Calculated properties

The band of the rock of CH3 bonded to Si (mixed with the Si-O stretch of OH bonded to Si; the highest in wavenumber of 3 such; 4 modes per cell) at the reacting site after the step O-H* + SiMe3(NMe2) → O-SiMe3* + HNMe2 on 4H-SiC(0001), with one OH on each top Si atom (1.0 nm² cell) was studied in r²SCAN+rVV10 (remark: an idealized termination; the product may have lower forms), where its min. harmonic freq. in the band equals 836 1/cm, its harmonic wavenumber of the highest mode in the band equals 876 1/cm, its band position in the harmonic approximation with the electric vector perpendicular to the surface equals 872 1/cm and its harmonic frequency ω as probed by a surface-parallel IR field equals 855 1/cm.

an isolated pair of neutral Be and Zn atoms (lowest electronic state found, head-on collision, by centre-of-mass energy) was studied in scalar-relativistic Hartree-Fock (remark: not checked against measurements), where its closest-approach distance at 1000 eV equals 0.2981 Å and its closest-approach distance at 3000 eV equals 0.1813 Å.

Within r²SCAN, an O vacancy in ordered Hf$_{0.5}$Zr$_{0.5}$O$_2$ [Pc] (at an O site coordinated by 2 Hf and 2 Zr (mean distance 2.19 Å), magnetic moment 1 μB in charge state -1 and 0 μB in charge state -2) (remark: one charge would lose its carrier to a band; from an extrapolated curve; such values missed their lab check) is found to have a reorganization energy in charge state -2, from the optimized geometry of charge state -1 of 0.53 eV and a dimensionless Huang–Rhys coupling constant S for the defect relaxing in charge state -2 from its charge -1 geometry of 12.

An O atom (bonded to 1 In, 1 Ga and 2 Zn; 3.44 Å from the defect) at interstitial H (charge -1; as a hydroxyl; nearest metals Zn at 2.6 Å, In at 2.8 Å, Ga at 2.9 Å, Ga at 2.9 Å and In at 3.1 Å) in a-InGaZnO$_4$ at a low density of 5.53 g/cm³ was studied in HSE06 on r²SCAN geometries (remark: such values missed their lab check; a learned potential made the glass; it may ionize in a larger cell; metals trap two of the electrons, and in HSE06 such forms are almost never as stable as charge +1), where its C_Q(¹⁷O) equals -3.68 MHz.

The removal of one surface atom as NiBr2(g) on initially bare NiAl(110), after adsorbing 8.7 Br per nm² (0.92 nm² cell) was studied in r²SCAN+rVV10 (remark: not checked against measurements; an upper bound), where its minimum removal energy over the sites sampled, any ligands coming from the surface equals 4.23 eV.

a single aluminum adatom on the chlorine-terminated (111) surface of silicon (one chlorine atom per top-layer atom) was studied in transition-state theory on rev-vdW-DF2 with r²SCAN+rVV10's prefactor (remark: the same calculation in r2SCAN+rVV10 missed its lab check on barriers), where its per-path rate constant for hopping in the lowest-barrier direction at 25 °C equals 1.5e+10 s⁻¹ and its per-path rate constant for hopping in the lowest-barrier direction at 100 °C equals 4.3e+10 s⁻¹.

A surface Ru atom (bonded to H and 9 Ru, and to Si of the adsorbate; 0.1 Å above the adsorbate-free surface's top heavy atom) beside reacted SiH(NMe2)3 (split into C6H18N3Si (on Ru) and H (on Ru)) on Ru(0001) (clean surface) (adsorbate coverage of 0.99 per nm²) was studied in r²SCAN on r²SCAN+rVV10 geometries (remark: other products may be lower), where its ground-state q$_{Bader}$(Ru) equals -0.26 e and its Bader charge of Ru with the core hole (hole charge included) equals -0.54 e.

One impact of a neutral 25 eV He atom on bare (100) face of W (incident along the normal, on a line that passes 1.46 Å from W at the top and 1.59 Å from W at the top, slab at 0 K) was studied in RPBE molecular dynamics (remark: not checked against measurements; the slab relaxed to another structure in this functional; one trajectory, not a mean), where its number of the slab's bonds left broken (between the atoms that remain, after relaxing) equals 0.00.

Within RPBE, Ni on Cu's site in CuAl2 [I4/mcm] (remark: not checked against measurements) is found to have a ΔE$_f$ relative to the most stable Ni site (Cu-rich limit set by E$_f$ = 0 for a native defect) of 0.00 eV, a ΔE$_f$ relative to the most stable Ni site (Al-rich limit set by E$_f$ = 0 for a native defect) of 0.00 eV and a relative formation energy of Ni (most stable site = 0) at chemical potentials midway between the two limits of 0.00 eV.

Within DFT-LDA, a rutile-type TiO$_2$–ZrO$_2$ superlattice with (100) interfaces (P2 structure, 3/3 cation layers per period, no external stress, axes as in undistorted rutile) (remark: not checked against measurements) is found to have a unit-cell edge length a of 4.688 Å, a cell parameter along the b axis of 4.660 Å, a c-axis length of 3.118 Å, a formula-unit volume of 34.06 Å3 and a largest departure of a unit-cell angle from 90° of 0.4 degrees.

Within DD-PBE0 on HSE06 geometries, Mg on Si's site next to a vacancy of O in α-quartz SiO2 [P3221] (charge -1, spin 1/2, about C1 symmetry, nucleus: O with 1 Si at 1.56 Å and 1 Mg at 1.84 Å, 3.38 Å from the atom with the most spin) is found to have an isotropic ¹⁷O HFCC of -13.6 MHz, an anisotropic ¹⁷O hyperfine coupling constant b (A∥ = a + 2b) of -2.73 MHz, a C$_Q$(¹⁷O) of -2.66 MHz and a ∫(ρ↑ − ρ↓) dV over the atom's Voronoi cell of 0.019 electrons.

Within rev-vdW-DF2, the reaction CH2C(CH)CH2* → CH2C(CH)CH* + H* on Ru/Si-terminated CsCl-type RuSi(110) (remark: not checked against measurements) is found to have a surface reaction energy ΔE, each adsorbate in its own cell of 0.57 eV.

the reaction Ir(C2H4)F5* → IrF5* + C2H4* on Ir(111) was studied in RPBE//rev-vdW-DF2 (remark: this method puts whole depositions too far uphill), where its surface reaction energy ΔE, each adsorbate in its own cell equals 0.31 eV.

the reactant complex of the gas-phase reaction Zr(N(CH3)2)4 + Si(OH)(NH2)3 → Zr(OSi(NH2)3)(N(CH3)2)3 + HN(CH3)2 (singlet; second reactant: a molecular model of a silanol on nitride; surface modeled: silicon nitride) was studied in ωB97M-V//ωB97X-D3(BJ) (remark: not checked against measurements), where its enthalpy at 298 K with respect to the infinitely separated reactants equals -68.5 kJ/mol.

An O atom (bonded to 3 In and 1 Ga at 1.92 to 2.44 Å) in amorphous oxide with a metal composition of In:Ga:Zn = 3:2:1 (defect-free quenched configuration #1) was studied in r²SCAN (remark: such values missed their lab check; a learned potential made the glass), where its C_Q(¹⁷O) equals 3.17 MHz and its EFG asymmetry parameter η equals 0.21.

Within ωB97M-V//ωB97X-D3(BJ), the dissociation of gaseous GeH$_2$(AsH$_3$)⁺ into GeH(AsH$_3$) and H⁺ (remark: not checked against measurements) is found to have a D(0 K) of 8.74 eV.

Within transition-state theory on r²SCAN-D4//PBE0-D3(BJ), the gas-phase reaction ZnCl2 + HF → ZnFCl + HCl (remark: not checked against measurements; the saddle lies below the separated products; the barrier from the reactants' complex may be much higher) is found to have a log10 of the rate per molecule in s⁻¹ at a co-reactant partial pressure of 100 Pa and 200 °C of 1.1, a log10 of the rate per molecule in s⁻¹ at a co-reactant partial pressure of 100 Pa and 300 °C of 2.1 and a log10 of the rate per molecule in s⁻¹ at a co-reactant partial pressure of 100 Pa and 400 °C of 2.4.

Within transition-state theory on optB88-vdW//r²SCAN+rVV10, the reaction imidazole → N2C3H3* + H* (by N-H scission) on bare Mo(110) slab (supercell area 1.12 nm², p$_{gas}$ = 10 Pa) (remark: r2SCAN+rVV10 missed its lab check on sticking probabilities; with estimated vibrations) is found to have a log k (base 10, k in s⁻¹) for the surface reaction from the adsorbed state at 250 °C of 5.3.

Within harmonic transition-state theory on rev-vdW-DF2, the surface reaction Ta(CH$_3$)$_3$Cl$_2$_ads + H_ads → Ta(CH$_3$)$_2$Cl$_2$_ads + CH$_4$_ads on Si-terminated TaSi$_2$(10$\bar{1}$2) (remark: this method missed its lab check on barriers) is found to have a log10 of the forward rate constant in s⁻¹ at 200 °C, per site at unit coverages of 4.8, a log10 of the forward rate constant in s⁻¹ at 300 °C, per site at unit coverages of 6.4 and a log10 of the forward rate constant in s⁻¹ at 400 °C, per site at unit coverages of 7.5.

Within r²SCAN, a Ga atom (bonded to 6 O; 2.44 Å from the defect) at interstitial H (charge +1; as a hydroxyl; nearest metals Ga at 2.4 Å, In at 2.6 Å, In at 2.6 Å, In at 2.9 Å and Ga at 3.2 Å) in amorphous oxide with a metal composition of In:Ga:Zn = 4:1:1 (remark: such values missed their lab check; a learned potential made the glass) is found to have a NQCC C_Q for Ga-71 of 5.2 MHz and an EFG asymmetry parameter η of 0.29.

the F adatom on GaN(0001) with 3/4 of the top-layer Ga atoms capped by NH$_2$ and 1/4 by NH$_3$ (0.95 adsorbates per nm²) was studied in HSE06-D3//r²SCAN+rVV10 (remark: not checked against measurements; the slab has an unscreened polarization field; at best metastable, as a reacted form is lower in r2SCAN+rVV10), where its adsorption energy, defined as E(adsorbate/surface) − E(surface) − E(free adsorbate) equals -1.82 eV and its adsorption energy per half F$_2$ molecule consumed, free F$_2$ as reference equals -1.05 eV.

gaseous As(NMe2)3 (name: tris(dimethylamino)arsine) was studied in ωB97X-D3(BJ), where its net atomic charge of arsenic in the Hirshfeld scheme equals 0.33 e and its Hirshfeld group charge per coordinated dimethylamide equals -0.11 e.

the Cl + La system (two neutral atoms in free space) (lowest state identified, spin-unrestricted SCF) was studied in scalar-relativistic r²SCAN, where its net number of unpaired electrons at 0.25 Å equals 2, its net number of unpaired electrons at 0.35 Å equals 2, its net number of unpaired electrons at 0.4 Å equals 2, its net number of unpaired electrons at 0.45 Å equals 0.00, its net number of unpaired electrons at 0.5 Å equals 0.00 and its net number of unpaired electrons at 0.6 Å equals 0.00.

Within r²SCAN+rVV10, the reaction O-H* + Ru(EtCp)2 → O-Ru(EtCp)* + EtCpH (Ru(EtCp)2 = bis(ethylcyclopentadienyl)ruthenium) at a full inhibitor layer of butanethiol (bound by BuSH + OH* → C4H9S* + H2O; 2.7 per nm²) on a-TiO$_2$ slab with 4.1 surface OH per nm² (1.46 nm² supercell) (remark: not checked against measurements; one patch of a glass that a learned potential made; the separated products may be too high) is found to have a ΔE, separated reactants → separated products of 1.87 eV.

the gas-phase dissociative ionization e⁻ + BBr3(NCMe) → BBr2(NCMe) + Br⁺ + 2 e⁻ (NCMe: acetonitrile) was studied in PBE0-D3(BJ)//ωB97X-D3(BJ) (remark: not checked against measurements), where its 0 K thermochemical threshold energy equals 14.55 eV.

the aqueous-phase deprotonation reaction C$_6$H$_{14}$NO$_4$⁺ → C$_6$H$_{13}$NO$_4$ + H⁺ (ligand, in any protonation state: bicinate) was studied in DLPNO-CCSD(T)/CBS//B3LYP-D4 plus ωB97M-V/SMD solvation with no outer waters and a literature proton hydration energy (remark: the same calculation in ωB97M-V/SMD missed its lab check; the method's mean absolute error on like measurements is 3.2 log units), where its pKa value at 25 °C equals 0.9.

Within r²SCAN, an O atom (bonded to 1 In and 2 Ga; 3.74 Å from the defect) at interstitial H (charge +1; as a hydroxyl; nearest metals Ga at 2.4 Å, In at 2.6 Å, In at 2.6 Å, In at 2.9 Å and In at 3.2 Å) in amorphous In-Ga oxide (In:Ga = 1:1) (remark: such values missed their lab check; a learned potential made the glass) is found to have a C_Q(¹⁷O) of 3.40 MHz and an EFG asymmetry parameter η of 0.80.

Within rev-vdW-DF2, CH3C(C)NC(CH3)NC(CH2)CH2 adsorbed on Cu(111) is found to have a Bader net charge Q$_{ads}$ of -1.13 e, a Δφ on adsorption at 1.41 nm² per adsorbate of -0.99 eV and a highest harmonic vibrational frequency of the adsorbate of 3124 1/cm.

The (211) surface plane of NbAl$_3$ intermetallic [I4/mmm] (outer planes as cut: Al/Nb/Al/Al at depths of 0.0/0.4/0.8/1.3 Å, axes: 3.8 × 3.8 × 8.6 Å) was studied in rev-vdW-DF2 (remark: not checked against measurements), where its workfunction equals 4.11 eV.

gaseous Mo(NH2)4 (name: tetraamidomolybdenum) was studied in B2GP-PLYP-D3(BJ)//ωB97X-D3(BJ) (remark: not checked against measurements; a ground state's spin is unsure), where its electron affinity E(optimized neutral) − E(optimized anion) equals 0.02 eV and its vertical detachment energy of the anion equals 0.67 eV.

Within r²SCAN, Cu migration by the vacancy mechanism in W2C [P-31m] (on W's site, paired with a vacancy of W) (remark: not checked against measurements) is found to have a vacancy–solute binding energy, positive for attraction of 0.10 eV.

Within r²SCAN-D4//ωB97X-D3(BJ), the gas-phase dissociative electron attachment e⁻ + AlCl3(NCMe) → AlCl2(NCMe)⁻ (as loosely held pieces) + Cl (NCMe: acetonitrile) (remark: not checked against measurements) is found to have a 0 K thermochemical threshold energy of 3.55 eV.